Q: What does r2SCAN give for K4Li3AgTi2S8 (No. 1)?
A: The median ħω of optical transitions is 5.252 eV and the E_mix (ref. K2Ag2TiS4 and K2Li2TiS4, both P1) is 2.371 meV per atom.

Q: What does PBEsol give for LaAgS2O8 (No. 164)?
A: The median ħω of optical transitions is 10.27 eV.

Task: estimate the M08-SO result for Zn6Cd2SeTe7 (No. 25).
Answer: median ħω of optical transitions 6.777 eV

Q: What does HSE06 give for SrInGaS4 (No. 23)?
A: The median ħω of optical transitions is 7.280 eV and the E_mix (ref. SrIn2S4 and SrGa2S4, both I422) is 2.552 meV per atom.

Task: estimate the HSE06 result for Cu4In4Se7S (No. 44).
Answer: median ħω of optical transitions 4.929 eV

Task: estimate the PBEsol result for Ti2Pt2InSb (I-42d).
Answer: median ħω of optical transitions 2.332 eV

Q: What does HSEsol give for InGaO3 (No. 169)?
A: The median ħω of optical transitions is 10.33 eV.

Q: What does r2SCAN give for SrGe2O5 (P-1)?
A: The median ħω of optical transitions is 10.72 eV.

Task: estimate the G0W0+BSE result for Li5AgO4 (No. 12).
Answer: median ħω of optical transitions 7.450 eV

Task: estimate the PBEsol result for Sr4SnO6 (R-3c).
Answer: median ħω of optical transitions 8.299 eV

Q: What does r2SCAN give for NaGaO2 (No. 122)?
A: The median ħω of optical transitions is 10.07 eV.

Q: What does PBEsol give for beta-MoSi2 (P6222)?
A: The median ħω of optical transitions is 3.014 eV.